DFT results

1. MnI(CO)3⁻ + CO dissociation channel of gas-phase MnI(CO)4⁻: ωB97M-V//ωB97X-D3(BJ) (remark: not checked against measurements; the double hybrid and the other functionals disagree) fragmentation energy at 0 K 1.29 eV
2. bixbyite In2O3 (space group Ia-3), Bi on In's site, charge 0, on the In site with 6 O at 2.13 to 2.23 Å, atom: Bi with 6 O at 2.25 to 2.36 Å, part of the defect: r2SCAN ΔSCF (remark: such values missed their lab check, which had only other elements; the frozen core may make Bi's shifts too large; less sure, as charge may have moved towards the hole) Bi 4f XPS chemical shift vs. Bi on the In site (q = +2) -1.73 eV, final-state contribution to the Bi 4f core-level shift relative to Bi on the In site in charge state +2 0.06 eV
3. reaction CH3CH(CH2)NCHCNC(CH2)CH3* → CH3C(CH2)NCCHN* + CH3CHCH2* on Ni-terminated δ-Ni2Si(100) (axes b < a < c): r2SCAN+rVV10//rev-vdW-DF2 (remark: the same calculation in rev-vdW-DF2 missed its lab check) activation energy (E_a) relative to the adsorbed reactant state 1.20 eV
4. α-quartz GeO2 (space group P3121), Zr on Ge's site: DD-RSH-CAM (remark: the carriers may be the host's own; a charge may not be stable) most positive stable charge state 2 e
5. gas-phase ion-pair formation e⁻ + Zr(CF3)(OMe)3 → Zr(CF3)(OMe)2⁺ (rearranged) + OCH3⁻ + e⁻: ωB97M-V//ωB97X-D3(BJ) (remark: not checked against measurements) thermochemical threshold at 0 K 8.53 eV
6. NiO(tmeda) adsorbed on Ni(111), tmeda: tetramethylethylenediamine: rev-vdW-DF2 (remark: this method missed its lab check) formation energy w.r.t. Ni(s) + CH4(g) + NH3(g) + H2O(g) + H2(g) 4.27 eV
7. Si(100)-(2×1), with one H on each dimer atom, band of the twist of CH2 bonded to C and N (3 modes per cell) at the reacting site after the step Si-H* + Hf(NEtMe)4 → Si-Hf(NEtMe)3* + HNEtMe, 1.2 nm² cell: r2SCAN+rVV10 (remark: not checked against measurements; this method's intensities are noisy on Si and Ge, and weak ones by twofold or more; the product may have lower forms) out-of-plane IR intensity per cell 2.2 km/mol
8. H2S adsorbed on the clean GaAs(110) surface, adsorbed without dissociation, 0.74/nm²: RPA@PBEsol//r2SCAN+rVV10 (remark: this method missed its lab check) ΔE_ads (negative means binding) -0.64 eV
9. Σ3 (112) symmetric tilt grain boundary about the [1-10] axis in CsCl-type RuAl, with Ag substituting for Ru, solute coverage 1.15 atoms/nm²: PBEsol + Landauer transport (remark: the same calculation in r2SCAN missed its lab check on pure metals' clean boundaries; the solute hardly binds there; the solute's site lies off the boundary plane; may not be converged) additional specific resistance due to the solute 0.040 fΩ m², specific resistance (resistance × area) 0.662 fΩ m², 1 − T̄ (T̄ = mean electron transmission probability) 47.5 %, G/A (Landauer) 0.7172 ×10¹⁵ S/m²
10. NH2/OH/NH-terminated a-Si2N2O (1.7, 3.4 and 3.4 groups/nm², respectively), etch step (*NH)(*O)SiF2 + HF(g) + H2O(g) → (*O)SiF3···*NH2 + H2O(g) (HF adding across the Si-N back bond, with H2O as the proton's relay; once the site has reacted with 1 HF), starting coordination of the Si site: 2 F at 1.58, 1.60 Å + 1 O at 1.62 Å + 1 N at 1.68 Å, A_cell = 1.18 nm²: r2SCAN+rVV10 (remark: its edge-sharing tetrahedra may be unusually reactive; one patch of a glass that a learned potential made; one site of one small amorphous model; other bonds change too; the surface is metastable, as it has a lower form) ZPE(separated products) − ZPE(separated reactants) 0.16 eV
11. gaseous Y(iPr)3: PBE0-D3(BJ) interatomic distance between the central yttrium atom and the carbon atom of the ligand 2.330 Å, IAO atomic charge at the Y center 1.17 e, Bader charge of the central Y atom 1.92 e
12. gas-phase reaction MoCl5 + cyclo[CH2SiH2CH2SiH2] → Mo(CH2SiH2CH2SiH2Cl)Cl4, second reactant: a molecular model of a carbosilane ring of two Si; surface modeled: a low-k organosilicate: ωB97M-V//ωB97X-D3(BJ) (remark: not checked against measurements) enthalpy of reaction at 298 K -131.4 kJ/mol, Gibbs free energy of the products relative to the reactants at 100 °C and 1 bar -68.7 kJ/mol, Gibbs free energy of the products relative to the reactants at 200 °C and 1 bar -50.7 kJ/mol, Gibbs free energy of the products relative to the reactants at 300 °C and 1 bar -32.6 kJ/mol, Gibbs free energy of the products relative to the reactants at 400 °C and 1 bar -14.5 kJ/mol
13. surface reaction SiCl3N(C(CH3)(NCH3))(CH3)(ads) → Me-amd(ads) + SiCl3(ads) on CoSi(100) (Co/Si termination), Me-amd: N,N'-dimethylacetamidinate: RPBE//rev-vdW-DF2 (remark: a lower, chelated state may have been missed; DFT didn't follow the whole path; the reactant is unbound in this method, so this means little) activation energy (E_a) relative to the adsorbed reactant state 0.39 eV
14. CCHCHCO adsorbed on Mo(110): optB88-vdW//rev-vdW-DF2 (remark: the same calculation in rev-vdW-DF2 missed its lab check) energy of formation from CH4(g), H2O(g) and H2(g) 2.65 eV
15. Si_ad on RhAl(110) (mixed Al/Rh termination), 1.3 Si atoms per nm², energetically preferred site: rev-vdW-DF2 Si z-coordinate relative to the top atoms of the clean slab (positive towards vacuum) 1.68 Å, closest silicon–rhodium contact distance 2.31 Å, closest silicon–aluminum contact distance 2.81 Å, q_Bader(Si) 0.47 e
16. (2×1)-reconstructed Si0.5Ge0.5(100) with each dimer atom capped by one H, reaction Ge-H* + AsH3 → Ge-AsH2* + H2, A = 1.22 nm² per cell: ωB97M-V//r2SCAN+rVV10 (remark: r2SCAN+rVV10 missed its lab check on barriers; one random arrangement of the alloy) surface reaction barrier starting from the adsorbed state 2.41 eV, E_TS relative to the separated reactants 2.11 eV
17. gaseous IrF2(NH2), name: amidodifluoroiridium: r2SCAN-D4//ωB97X-D3(BJ) (remark: not checked against measurements) vertical ionization energy 8.77 eV, IP_ad 8.66 eV, EA_vert 0.82 eV, adiabatic EA 1.85 eV, first VDE of the corresponding monoanion 2.38 eV
18. amorphous SiO2 with 4.1 OH per nm², Si atom (in C6H16NSi; bonded to N and 2 C, and to O of the surface) of the adsorbed product of the step O-H* + SiMe3(NEt2) → O-SiMe2(NEt2)* + CH4, coverage 0.69 per nm²: r2SCAN ΔSCF on r2SCAN+rVV10 geometries (remark: not checked against measurements; one small patch, and a learned potential made the glass; the surface is metastable, as it has a lower form; the product may have lower forms) core-level Si 2p3/2 binding-energy shift (relative to Si bonded to N and 3 C in gaseous SiMe3(NEt2)) 1.20 eV, initial-state part of the Si 2p3/2 shift (relative to Si bonded to N and 3 C in gaseous SiMe3(NEt2)) 1.64 eV, final-state (screening) part of the Si 2p3/2 shift (relative to Si bonded to N and 3 C in gaseous SiMe3(NEt2)) -0.44 eV
19. A-type La2O3, Y_La defect, M_tot = 0 μ_B at q = 0, M_tot = 1 μ_B at q = -1: r2SCAN meta-GGA (remark: one charge would lose its carrier to a band; the host also self-traps holes; such values missed their lab check) spectral width of the emission at T = 0 K (h⁺ capture, initial q = -1) 0.46 eV
20. amorphous Si3N4, surface groups: 4.3 NH2/nm² + 4.3 NH/nm², reaction [C5H7O2]* + MoO2Cl2 → Cl* + [C5H7O2]MoO2Cl at a full inhibitor layer of acetylacetone (enol) (bound by Hacac + NH2* → C5H7O2* + NH3; 3.4 per nm²), 1.16 nm² surface unit cell, gas-phase pressure of 10 Pa: transition-state theory on optB88-vdW//r2SCAN+rVV10 (remark: not checked against measurements; a higher saddle may lie on the way; its edge-sharing tetrahedra may be unusually reactive; one patch of a glass that a learned potential made; the slab has a lower form; with estimated vibrations) Arrhenius activation energy of the surface reaction starting from the adsorbed state at 400 °C 3.40 eV, base-10 logarithm of the unimolecular rate constant from the adsorbed state in s⁻¹ at 400 °C -12.2, log10 k_r (reverse reaction, k_r in s⁻¹) at 400 °C -4.8, log10 γ (γ = reaction probability per collision) at 400 °C -23.1
21. wurtzite Al0.83Sc0.17N with La on 2.08% of the cation sites, stress-free, one quasi-random Al39Sc8LaN48 cell, lowest unconstrained path found for polarization reversal in 48 formula units: DFT (PBEsol) (remark: not checked against measurements) polarization reversal barrier 71.3 meV per formula unit
22. Rh1 Si1 (space group Pnma), Ni_Rh defect: r2SCAN meta-GGA defect relaxation volume (192-site supercell) -3.0 Å^3, distance from the point-defect atom to the closest silicon atom 2.36 Å, net atomic charge of the Ni defect atom from Bader analysis -0.22 e
23. Si–O bond cleavage in Si(OH)3-OSi(OH)F2 (a cluster model of SiO2) by OH⁻ in aqueous solution, associative attack at 1 molar etchant, with 3 more water molecules included explicitly: LC-ωPBE-D3(BJ)/SMD//B3LYP-D4 (remark: this method missed its lab check) Gibbs free energy of the reactant complex relative to the separated reactants at 25 °C -44.2 kJ/mol, Gibbs activation energy ΔG‡ of TS1 measured from the separate reactants (2 H transfers with formation of the Si-O bond, 25 °C) 20.4 kJ/mol, ΔG(separated reactants → intermediate adduct) at 25 °C -17.6 kJ/mol, Gibbs free energy of TS2 (Si–O bond cleavage) relative to the separated reactants at 25 °C 6.7 kJ/mol, ΔG_PC relative to isolated reactants (T = 25 °C) -37.0 kJ/mol
24. polar o-ZrO2 with 6.25% of the cations replaced by Gd and 1.56% of the O sites left vacant as compensation, (001) film biaxially strained by +3%, one Zr30Gd2O63 SQS, P reversal in 32 f.u., lowest path found, path unconstrained: r2SCAN meta-GGA (remark: not checked against measurements; the path passes a structure below both polar states) polarization reversal barrier 1.5 meV per formula unit
25. capture of a free electron by vapor-phase RhF(NH2) with dissociation to RhF⁻ + NH2: ωB97M-V//ωB97X-D3(BJ) (remark: not checked against measurements; a ground state's spin is unsure) thermochemical threshold at 0 K 1.60 eV
26. aqueous-phase reaction of HF2⁻ with GeH2(OH)-GeH3 (Ge cluster model) that breaks the Ge-Ge bond, 1 M etchant, +3 explicit H2O, direct reaction, no adduct formed: LC-ωPBE-D3(BJ)/SMD//B3LYP-D4 (remark: this method missed its lab check; the vibrations don't confirm a saddle; ωB97M-V's barriers for Ge and SiGe are far above those from measured etch rates) Gibbs free energy barrier at 25 °C (largest rise from the reactants or any preceding minimum) 145.3 kJ/mol, decadic logarithm of the Eyring–Polanyi rate per bond in s⁻¹ at 25 °C with etchant at 1 mol dm⁻³ -12.7
27. rutile TiO2 supercell (8 formula units) with 1 Al and 1 Ta substituting for Ti atoms, pseudomorphic (110) film on IrO2, lowest-energy arrangement identified, monoclinic Cm: r2SCAN+rVV10 (remark: not checked against measurements; for one orientation of the dopants) effective CN of Al atoms 5.9, maximum deviation of aluminum from its ideal crystallographic position 0.08 Å, ⟨Ta–X⟩ bond length 1.984 Å, shortest nearest-neighbour bond length at Ta sites 1.914 Å, effective CN of Ta atoms 5.8, maximum deviation of tantalum from its ideal crystallographic position 0.10 Å
28. aqueous equilibrium [VF6]⁻ + F⁻ ⇌ [VF7]²⁻: r2SCAN-D4/SMD//B3LYP-D4 with 12 explicit outer waters (remark: the same calculation in ωB97M-V/SMD missed its lab check; the method's mean absolute error on like measurements is 1.9 log units) log₁₀ K_bind (25 °C) -13.7
29. H2 Na1 Pd3 (space group Cmmm), r2SCAN-relaxed structure, c < a < b: LAK a-axis ρ₀λ figure of merit in the constant-mean-free-path approximation 24.0 ×10⁻¹⁶ Ω m², (ρ₀λ)_b, constant mean free path 20.5 ×10⁻¹⁶ Ω m², c-axis ρ₀λ figure of merit in the constant-mean-free-path approximation 10.5 ×10⁻¹⁶ Ω m², ρλ product (constant mean free path, from the direction-averaged conductivity) 16.2 ×10⁻¹⁶ Ω m²
30. interstitial In atom in Si-rich hydrogenated amorphous silicon nitride (a-SiN:H) containing 13 at.% H, in the +1 charge state, mean over the most stable site of each cell: r2SCAN meta-GGA (remark: this method missed its lab check; the glass is a bond-switching model) nearest-neighbor distance of In 2.45 Å
31. cubic diamond (C), F_C defect, charge -2, spin 1/2, about Cs symmetry, nucleus: C with 4 C at 1.53 to 1.55 Å, 2.33 Å from the atom with the most spin, mean of 2 alike: r2SCAN on HSE06 geometries (remark: in a test radical the isotropic part was over 25% off the all-electron value) ¹³C isotropic hyperfine parameter a_iso 33.7 MHz, anisotropic ¹³C HFC A_aniso (A∥ = A_iso + 2A_aniso) 3.22 MHz
32. Hf1 Sn1 (space group P213), DFT-r2SCAN optimised crystal structure: LAK + Boltzmann transport with a constant mean free path (remark: the same calculation in r2SCAN missed its lab check; the lattice has imaginary phonons at 295 K in one or more functionals) apparent carrier conc. n_Hall at 295 K (from magnitude of avg. R_H) 4.11 ×10²² cm⁻³, carrier Hall mobility normalised to a mean free path of 1 nm at 295 K 0.998 cm² V⁻¹ s⁻¹